[r2SCAN meta-GGA] ordered Zr0.5Ti0.5Si2 (F222), [010], [100] shear strain component = +3.38%: average DOS within approximately ±0.2 eV of the Fermi level = 0.340 states/eV per atom
[optB88-vdW] SnPTe3 (C2/m) (remark: doubtful): average DOS within approximately ±0.2 eV of the Fermi level = 0.185 states/eV per atom
[r2SCAN meta-GGA] Cu2SnBi (P-6m2): average DOS within approximately ±0.2 eV of the Fermi level = 0.377 states/eV per atom
[DFT-LDA] MoReS2Te2 (P-6m2), at 6 GPa: average DOS within approximately ±0.2 eV of the Fermi level = 0.482 states/eV per atom
[DFT-LDA] LiAg7 (Fm-3m), +0.8% uniaxial strain along [110]: average DOS within approximately ±0.2 eV of the Fermi level = 0.275 states/eV per atom, E(ε) − E(0) = 0.365 meV atom⁻¹, uniaxial stress (tension positive) = 0.921 GPa
[r2SCAN meta-GGA] CuAlO2 (P3m1) (remark: doubtful): average DOS within approximately ±0.2 eV of the Fermi level = 0.192 states/eV per atom
[DFT (PBE)] PbReSe4 (P3m1), at 0.5 GPa: average DOS within approximately ±0.2 eV of the Fermi level = 0.718 states/eV per atom, spin polarization near EF = 21.00 %, largest on-site spin moment = 1.029 μ_B
[DFT (PBEsol)] ZrHfGeN (R3m), +3% strain along [0001], no Poisson relaxation: average DOS within approximately ±0.2 eV of the Fermi level = 0.406 states/eV per atom, average vF = 6.215 10⁵ m/s, uniaxial stress (tension positive) = 6.538 GPa
[DFT-LDA] PbZnSSe (P4/mmm): average DOS within approximately ±0.2 eV of the Fermi level = 0.223 states/eV per atom, average vF = 7.500 10⁵ m/s
[DFT (PBEsol)] ThB6 (Pm-3m): average DOS within approximately ±0.2 eV of the Fermi level = 0.226 states/eV per atom
[DFT (PBEsol)] V2Se5 (I4/mmm): average DOS within approximately ±0.2 eV of the Fermi level = 0.743 states/eV per atom
[optB88-vdW] CsCl-type HfRu: average DOS within approximately ±0.2 eV of the Fermi level = 0.244 states/eV per atom, average vF = 6.755 10⁵ m/s, Voigt–Reuss–Hill shear modulus = 96.53 GPa, Young's modulus (Voigt–Reuss–Hill average) = 249.4 GPa, C11 = 379.6 GPa, C12 = 109.7 GPa
[r2SCAN meta-GGA] TiPdNi2Si4 (Pm): average DOS within approximately ±0.2 eV of the Fermi level = 0.520 states/eV per atom
[r2SCAN+rVV10] TaTiSe2Te2 (P3m1): average DOS within approximately ±0.2 eV of the Fermi level = 0.537 states/eV per atom
[LAK] Ru2AuGa (P4/mmm): average DOS within approximately ±0.2 eV of the Fermi level = 1.261 states/eV per atom, average vF = 3.191 10⁵ m/s
[DFT (PBE)] NiLiSe2S2 (P2/m): average DOS within approximately ±0.2 eV of the Fermi level = 0.585 states/eV per atom
[DFT (PBEsol)] Heusler MnNi2Ge (Fm-3m): average DOS within approximately ±0.2 eV of the Fermi level = 0.666 states/eV per atom, average vF = 4.046 10⁵ m/s, spin polarization near EF = -26.15 %, largest on-site spin moment = 3.331 μ_B
[DFT (PBEsol)] WRuO4 (Cmmm): average DOS within approximately ±0.2 eV of the Fermi level = 0.482 states/eV per atom
[DFT (PBE)] Pb2Ge5C (P3m1): average DOS within approximately ±0.2 eV of the Fermi level = 0.298 states/eV per atom
[optB88-vdW] CoZr3Ni2Si3 (P3m1), -3% biaxial strain parallel to (0001): average DOS within approximately ±0.2 eV of the Fermi level = 0.499 states/eV per atom
[PW91] WTaSi2 (P-6m2): average DOS within approximately ±0.2 eV of the Fermi level = 0.508 states/eV per atom, average vF = 4.578 10⁵ m/s
[DFT (PBE)] CuIn4AuSn4 (C2): average DOS within approximately ±0.2 eV of the Fermi level = 0.443 states/eV per atom
[DFT (PBEsol)] SrRuO3 (Imma): average DOS within approximately ±0.2 eV of the Fermi level = 0.496 states/eV per atom, spin polarization near EF = -21.65 %, largest on-site spin moment = 0.942 μ_B; vs experiment: SrRuO3 (perovskite, Pnma): ordered moment 1.4 μB (for Ru, neutron diffraction)
[DFT (PBE)] TiVSi4 (Amm2): average DOS within approximately ±0.2 eV of the Fermi level = 0.514 states/eV per atom
[DFT (PBEsol)] HfTa3C2N2 (P3m1), -2.4% strain applied along the [0001] axis: average DOS within approximately ±0.2 eV of the Fermi level = 0.405 states/eV per atom
[r2SCAN meta-GGA] ordered NiSi0.25Ge0.75 (Pm), -2.4% biaxial strain parallel to (100): average DOS within approximately ±0.2 eV of the Fermi level = 0.263 states/eV per atom
[DFT-LDA] ordered Zr0.5Ti0.5Ge (R-3m), +1.6% strain applied along the [0001] axis: average DOS within approximately ±0.2 eV of the Fermi level = 0.283 states/eV per atom, average vF = 3.881 10⁵ m/s, E(ε) − E(0) = 0.537 meV atom⁻¹, uniaxial stress (tension positive) = 0.649 GPa
[PBE+D3(BJ)] InSbTe3 (R3m) (remark: doubtful): average DOS within approximately ±0.2 eV of the Fermi level = 0.170 states/eV per atom, Drude ħω_p (ab-plane component) = 1.477 eV
[DFT (PBE)] YVCoAu (Amm2): average DOS within approximately ±0.2 eV of the Fermi level = 0.711 states/eV per atom, average vF = 2.303 10⁵ m/s
[RPBE] AlCu3 (Pmm2), in the NiCu3 lattice: average DOS within approximately ±0.2 eV of the Fermi level = 0.291 states/eV per atom
[PW91] ordered Ta0.75Nb0.25C (C2/m): average DOS within approximately ±0.2 eV of the Fermi level = 0.342 states/eV per atom
[AM05] PbV3Ge4 (Amm2): average DOS within approximately ±0.2 eV of the Fermi level = 0.836 states/eV per atom, spin polarization near EF = 15.60 %, largest on-site spin moment = 1.191 μ_B